First-principles data

Formula  Symmetry  Theory  Computed min. direct gap [eV]  max. atomic spin moment m$_{s}$ [Bohr magnetons]
Cs$_{2}$CaMn$_{2}$Te$_{4}$  No. 12  DFT-HSE06  2.931  4.436